Q: What does r²SCAN+rVV10 give for tetrakis(dimethylamido)zirconium adsorbed on a full inhibitor layer of bis(dimethylamino)dimethylsilane (bound by SiMe2(NMe2)2 + H* → SiC4H12N* + C2H7N; 2.1 per nm²) on amorphous SiO2 with 4.1×10¹⁴ OH/cm² (1.45 nm² periodic slab model) (remark: not checked against measurements; one patch of a glass that a learned potential made; the slab has a lower form)?
A: The molecular adsorption energy (negative if bound) is -0.73 eV.

Q: What does HSE06-D3(BJ)//r²SCAN+rVV10 give for methoxo(methyl)bis(methylcyclopentadienyl)hafnium adsorbed on a full inhibitor layer of acetylacetone (enol) (bound by Hacac + NH2* → C5H7O2* + NH3; 3.4 per nm²), less one molecule per cell, on amorphous Si3N4 with 4.3 NH2 and 4.3 NH per 100 Å² of surface (1.16 nm² periodic slab model) (remark: not checked against measurements; one patch of a glass that a learned potential made; the slab has a lower form)?
A: The molecular adsorption energy (negative if bound) is -0.94 eV.

Q: What does rev-vdW-DF2//r²SCAN+rVV10 give for HfCl4 adsorbed on a full inhibitor layer of butylphosphonic acid (bound by BuPO3H2 → PC4H10O3* + ½ H2; 5.4 per nm²), less one molecule per cell, on clean tungsten (110) surface (1.48 nm² periodic slab model) (remark: not checked against measurements; the adsorbed precursor has a lower state, perhaps behind a barrier; the reference layer relaxed to a lower form)?
A: The molecular adsorption energy (negative if bound) is -0.43 eV.

Task: estimate the optB88-vdW//r²SCAN+rVV10 result for dichlorobis(cyclopentadienyl)hafnium adsorbed on a full inhibitor layer of bis(dimethylamino)dimethylsilane (bound by SiMe2(NMe2)2 → SiC6H17N2* + ½ H2; 1.9 per nm²), less one molecule per cell, on clean ruthenium (0001) surface (1.57 nm² periodic slab model) (remark: not checked against measurements).
Answer: molecular adsorption energy (negative if bound) -1.32 eV

Q: What does RPBE//r²SCAN+rVV10 give for H2O adsorbed on a full inhibitor layer of trichloro(propyl)silane (bound by Si(nPr)Cl3 → SiC3H7Cl2* + Cl*; 2.0 per nm²) on clean copper (111) surface (1.48 nm² periodic slab model) (remark: r2SCAN+rVV10 missed its lab check on layers' densities and losses; includes a rearrangement of the surface)?
A: The molecular adsorption energy (negative if bound) is 0.06 eV.

Q: What does HSE06-D3(BJ)//r²SCAN+rVV10 give for tetrakis(dimethylamido)hafnium adsorbed on a full inhibitor layer of trichloro(propyl)silane (bound by Si(nPr)Cl3 + H* → SiC3H7Cl2* + HCl; 2.5 per nm²) on amorphous HfO2 with 6.7 OH per nm² (1.19 nm² cell) (remark: not checked against measurements; one patch of a glass that a learned potential made)?
A: The molecular adsorption energy (negative if bound) is -0.94 eV.

Q: What does ωB97M-V//r²SCAN+rVV10 give for Mo(CO)6 adsorbed on a full inhibitor layer of 1-octanethiol (bound by OctSH + OH* → C8H17S* + H2O; 4.5 per nm²) on amorphous Al2O3 with 7.2×10¹⁴ OH/cm² (1.11 nm² periodic slab model) (remark: not checked against measurements; one patch of a glass that a learned potential made; the slab has a lower form)?
A: The molecular adsorption energy (negative if bound) is -0.52 eV.

Task: estimate the rev-vdW-DF2//r²SCAN+rVV10 result for MoO2Cl2 adsorbed on a full inhibitor layer of bis(dimethylamino)dimethylsilane (bound by SiMe2(NMe2)2 → SiC4H12N* + C2H6N*; 1.1 per nm²) on pristine TiN(100) (1.78 nm² periodic slab model) (remark: not checked against measurements).
Answer: molecular adsorption energy (negative if bound) -3.39 eV

Task: estimate the optB88-vdW//r²SCAN+rVV10 result for MoO2Cl2 adsorbed on a full inhibitor layer of trimethoxy(propyl)silane (bound by Si(nPr)(OMe)3 + H* → SiC5H13O2* + CH4O; 2.0 per nm²), less one molecule per cell, on amorphous TiO2 with 4.1×10¹⁴ OH/cm² (1.46 nm² periodic slab model) (remark: not checked against measurements; one patch of a glass that a learned potential made).
Answer: molecular adsorption energy (negative if bound) -1.21 eV